Computed values

Within r2SCAN, a Ru dopant on a Rh site (RuRh) in MgRh2Pt (P4/mmm) (1 in 16) is found to have an a-axis length of 3.857 Å, a unit-cell parameter c of 3.903 Å, a mean dopant–neighbour distance over the 12 closest atoms of 2.735 Å and a volumetric strain based on volume per atom of 0.017 %. The (11-20) surface of TiVC (R3m) (6.0 Å film) was studied in r2SCAN, where its mean NN distance equals 1.999 Å, its separation of the film's two opposite outermost atomic planes equals 4.526 Å and its min. internuclear distance equals 1.936 Å.